Calculated properties

[r2SCAN+rVV10] a-SiO2 (4.1 OH/nm²), reaction O-[C4H12NSi]* + MoF6 → O-MoF5* + [C4H12NSi]F at a full inhibitor layer of bis(dimethylamino)dimethylsilane (bound by SiMe2(NMe2)2 + H* → SiC4H12N* + C2H7N; 2.1 per nm²), 1.45 nm² supercell (remark: not checked against measurements; one patch of a glass that a learned potential made; the slab has a lower form): ETS relative to the separated reactants = 1.19 eV, ETS − EIS, with the adsorbed state as initial state (IS) = 1.83 eV, reaction energy with the products still adsorbed, referenced to the separated reactants = -0.06 eV
[r2SCAN+rVV10] SiCl4 adsorbed on bare rutile SnO2(110), coverage 0.78 per nm², intact (remark: not checked against measurements; depends on the slab's thickness; at best metastable, as a reacted form is lower in r2SCAN+rVV10): adsorption energy (negative if bound) = -0.92 eV
[harmonic transition-state theory on rev-vdW-DF2] the reaction CH3NH2* → CH3NH* + H* on Si-terminated NiSi2(111) (remark: this method missed its lab check on barriers): log10 of the forward rate constant in s⁻¹ at 200 °C = 4.5, log10 of the forward rate constant in s⁻¹ at 300 °C = 5.9, log10 of the forward rate constant in s⁻¹ at 400 °C = 6.9, log10 kb (s⁻¹ per site, unit coverages) at 300 °C = 2.6, log10 of the reactive sticking coefficient at 300 °C = -1.9
[LC-ωPBE-D3(BJ)/SMD//B3LYP-D4 with no outer waters and a literature proton hydration energy] deprotonation of [Zn(C2H6O7P2)(H2O)4] to [Zn(C2H5O7P2)(H2O)4]⁻ and H⁺ in aqueous solution, ligand, in any protonation state: 1-hydroxyethane-1,1-diphosphonate (remark: the same calculation in ωB97M-V/SMD missed its lab check; the method's mean absolute error on like measurements is 4.1 log units): negative base-10 logarithm of the acid dissociation constant at 25 °C = 5.1
[rev-vdW-DF2] cyclo[CCHCHCHCH](a) → CHCHCHCHC(a) step on an IrAl(110) slab with mixed Al–Ir termination: dTS(C–C) of the breaking bond = 2.18 Å, ν_imag of the transition state (magnitude, slab frozen) = 178 1/cm, Bader charge on the adsorbate in the transition state (net) = -1.08 e, zero-point vibrational energy correction to the forward reaction barrier = -0.06 eV
[optB88-vdW//rev-vdW-DF2] NH on CoSi2(110) with mixed Co/Si termination, surface cell area 1.21 nm² (remark: not checked against measurements; the surface itself rearranges; at best metastable in rev-vdW-DF2): integral formation energy per adsorbate at 12.4 nm⁻², NH3(g)/H2(g) references = -0.33 eV
[PBE0-D3(BJ)//ωB97X-D3(BJ)] gaseous SiMe2(NH2), name: amidodimethylsilicon (remark: not checked against measurements): VIE = 6.84 eV, AIE = 5.73 eV, EA_v = 0.02 eV, electron affinity (adiabatic) = 0.62 eV, anion VDE = 1.36 eV
[hybrid DFT (HSE06)] 4H-CSi, fluorine-fluorine pair (F_i–F_C), 4H polytype, charge +1, spin 1/2, on the quasi-cubic site of C, about C1 symmetry, nucleus: F with 2 Si at 1.76 to 1.82 Å, part of the defect, 1.82 Å from the atom with the most spin (remark: probably depends on the cell's size; in a test radical the isotropic part was over 25% off the all-electron value): isotropic ¹⁹F hyperfine coupling constant = 788 MHz, anisotropic ¹⁹F hyperfine constant b (A∥ = a + 2b) = 7.18 MHz
[DFT (r2SCAN)] Σ59 (553)[1-10] symmetric tilt grain boundary in bcc Mo (remark: this method missed its lab check): grain boundary energy = 2.148 J/m2, V_exc per unit area = 0.25 Å
[transition-state theory on r2SCAN+rVV10] unsupported defect-free hexagonal BL SiO2 carrying a single helium atom (remark: not checked against measurements; rough, by a factor of ten or more; no tunnelling): log10(k/s⁻¹) for crossing the permeation barrier, per pore, from the gas at 1 bar and 25 °C = 5.8, per-pore permeation prefactor as log₁₀(A/s⁻¹), from the free gas at 25 °C and 1 bar = 7.0, log10(k/s⁻¹) for crossing the permeation barrier, per pore, from the gas at 1 bar and 400 °C = 6.7, per-pore permeation prefactor as log₁₀(A/s⁻¹), from the free gas at 400 °C and 1 bar = 7.2
[binary-encounter-Bethe (BEB) theory on Hartree-Fock orbitals with an ωB97M-V threshold] gaseous BrF3, name: bromine trifluoride (remark: not checked against measurements): total electron ionization cross section at 15 eV = 0.178 Å², total electron ionization cross section at 20 eV = 0.791 Å², total electron ionization cross section at 30 eV = 2.60 Å², total electron ionization cross section at 50 eV = 4.69 Å², total electron ionization cross section at 70 eV = 5.59 Å², total electron ionization cross section at 100 eV = 6.00 Å²
[optB88-vdW//rev-vdW-DF2] CCHCHCCCH2CH2CO* → CCH2CH2CO* + CCHCHC* on Ru(0001) (remark: not checked against measurements): ΔrE for separately adsorbed species = -0.68 eV
[ωB97X-D3(BJ)] insertion reaction InCl3 + SiH2 → In(SiH2Cl)Cl2 in the gas phase: internuclear separation of the reacting In–Cl bond in the first reactant = 2.28 Å, Mayer bond order of the first reactant's reacting indium–chlorine bond = 1.06, In partial charge in the first reactant (Hirshfeld scheme) = 0.67 e
[HSE06 on r2SCAN geometries] GaN (space group #186), Zn_Ga at the ESF on the (0001) plane, net charge -1 e (remark: not checked against measurements): dopant segregation energy at the site closest to the fault plane, taken from the side of the polar fault with the lower dopant energy, negative values meaning segregation is favored = 0.183 eV, dopant segregation energy at the most favorable site near the fault, taken from the side of the polar fault with the lower dopant energy, negative values meaning segregation is favored = -0.001 eV
[DFT (r2SCAN)] AlRu (space group #221), isolated 1.12 nm thick (111) slab, thickness 13 atomic layers, two Al-terminated surfaces, plus an ordered top-side H adlayer, areal density 6.5 at./nm² (remark: not checked against measurements): energy of adsorption per hydrogen atom from 1/2 H2, negative when bound, neglecting zero-point vibrations = -0.91 eV
[transition-state theory on HSE06-D3(BJ)//r2SCAN+rVV10 with a ωB97M-V cluster correction] otherwise hydrogen-terminated Si(110) surface, reaction CH3* + H* → CH4(g) (recombinative desorption) at two bonded surface atoms (Si-CH3 and Si-H), 1.25 nm² surface cell (remark: r2SCAN+rVV10 missed its lab check on barriers): decadic logarithm of the kinetic constant in 1/s from the starting configuration of the reaction path at 400 °C = -10.6, decadic logarithm of the kinetic constant in 1/s from the starting configuration of the reaction path at 600 °C = -5.1, decadic logarithm of the kinetic constant in 1/s from the starting configuration of the reaction path at 800 °C = -1.6, decadic logarithm of the kinetic constant in 1/s from the starting configuration of the reaction path at 1000 °C = 0.8